Simulation summary

A Zn-on-Ga substitution (site 1 of 2) in AlInGa2S6 [#146] (1 in 6) was studied in LDA (remark: doubtful: it includes the strain energy of another functional's geometry), where its ΔE<sub>sub</sub> equals 1.1 eV.
S<sub>N</sub> (site 4 of 8) in Ge<sub>2</sub>SiN<sub>4</sub> [Pm, monoclinic] (1 in every 16 substituted) was studied in PBEsol, where its ΔE<sub>sub</sub> equals 3.6 eV.
Si<sub>N</sub> in wurtzite indium nitride [P6<sub>3</sub>mc, hexagonal] (1 in every 18 substituted) was studied in PBEsol+D3 (remark: doubtful: it includes the strain energy of another functional's geometry), where its ΔE<sub>sub</sub> equals 3.4 eV.
Within r²SCAN, Fe<sub>Cr</sub> in full-Heusler CrCo<sub>2</sub>Si (1 in every 8 substituted) is found to have a ΔE<sub>sub</sub> of -0.5 eV.
As substituting for S (site 1 of 4) in NbW2MoS8 [P-6m2] (1 in 24) was studied in MACE-MPA-0 (machine-learned potential) (remark: doubtful: it includes the strain energy of another functional's geometry), where its ΔE<sub>sub</sub> equals 1.5 eV.
Co substituting for Pd in PdSe2 [Pa-3] (1 in 8) was studied in PBE (remark: doubtful: it includes the strain energy of another functional's geometry), where its ΔE<sub>sub</sub> equals 0.2 eV.
Within r²SCAN, B<sub>Si</sub> in β-molybdenum disilicide (1 in every 18 substituted) is found to have a ΔE<sub>sub</sub> of 1.3 eV.
Sr<sub>Y</sub> in Cs<sub>2</sub>AgYCl<sub>6</sub> [Fm-3m, cubic] (1 in every 4 substituted) was studied in MACE-MPA-0 (machine-learned potential), where its ΔE<sub>sub</sub> equals 1.5 eV.
Within r²SCAN, Sn substituting for Ga (site 1 of 3) in Ga3AlO6 [R3] (1 in 12) is found to have a ΔE<sub>sub</sub> of 3.5 eV.
Sb<sub>Ta</sub> in Ta<sub>2</sub>O<sub>2</sub>F<sub>3</sub> [C2/c, monoclinic] (1 in every 8 substituted) was studied in PBE, where its ΔE<sub>sub</sub> equals 2.3 eV.
Within PBE, Sn<sub>Al</sub> in RhCuAl<sub>4</sub> [I422, tetragonal] (1 in every 16 substituted) is found to have a ΔE<sub>sub</sub> of 0.6 eV.
N substituting for O (2-fold site) in Au2O3 [Fdd2] (1 in 18) was studied in SevenNet-0 (machine-learned potential), where its ΔE<sub>sub</sub> equals 3.3 eV.
Co<sub>Mn</sub> in NiAs-type manganese selenide (1 in every 18 substituted) was studied in MACE-MPA-0 (machine-learned potential), where its ΔE<sub>sub</sub> equals 0.8 eV.
Bi<sub>Sn</sub> in SnGeSi<sub>6</sub> [P-42m, tetragonal] (1 in every 4 substituted) was studied in PBEsol, where its ΔE<sub>sub</sub> equals 1.0 eV.
N<sub>C</sub> in TaMoC<sub>2</sub> [P-6m2, hexagonal] (1 in every 24 substituted) was studied in LDA (remark: doubtful: it includes the strain energy of another functional's geometry), where its ΔE<sub>sub</sub> equals -2.5 eV.
Within r²SCAN, Sc<sub>Hf</sub> in HfTi<sub>3</sub>Si<sub>4</sub> [Pm, monoclinic] (1 in every 4 substituted) (remark: doubtful: it includes the strain energy of another functional's geometry) is found to have a ΔE<sub>sub</sub> of 0.1 eV.
N<sub>C</sub> (site 2 of 8) in TiSiC<sub>2</sub> [P3m1, trigonal] (1 in every 24 substituted) was studied in PET-OMat-S (machine-learned potential), where its ΔE<sub>sub</sub> equals -1.5 eV.
Cu substituting for Zr in HfZrO4 [I41/a] (1 in 4) was studied in PBEsol, where its ΔE<sub>sub</sub> equals 11.4 eV.
Within MACE-MPA-0 (machine-learned potential), O<sub>N</sub> in orthorhombic KCNS (1 in every 8 substituted) is found to have a ΔE<sub>sub</sub> of -2.0 eV.
Sb substituting for Se (next to 3 Mo) in NbMoS2Se2 [P3m1] (1 in 8) was studied in MS2 (remark: doubtful: it includes the strain energy of another functional's geometry), where its ΔE<sub>sub</sub> equals 1.8 eV.
Within rev-vdW-DF2, P<sub>Se</sub> (site 1 of 2) in tungsten sulfoselenide [P-1, triclinic] (1 in every 8 substituted) (remark: doubtful: it includes the strain energy of another functional's geometry) is found to have a ΔE<sub>sub</sub> of 1.2 eV.
Zn<sub>Tl</sub> in NaTlIn<sub>2</sub>C<sub>2</sub> [P-6m2, hexagonal] (1 in every 4 substituted) was studied in PET-OMat-S (machine-learned potential), where its ΔE<sub>sub</sub> equals 0.8 eV.
Within r²SCAN, Cd substituting for Pb in Pd6ZnPb [P4/mmm] (1 in 4) is found to have a ΔE<sub>sub</sub> of 0.1 eV.
Br substituting for Se (next to 3 Bi) in a sheet of Bi3SbSe3Te3 (1 in 6) was studied in r²SCAN+D4 (remark: doubtful: it includes the strain energy of another functional's geometry), where its ΔE<sub>sub</sub> equals 0.0 eV.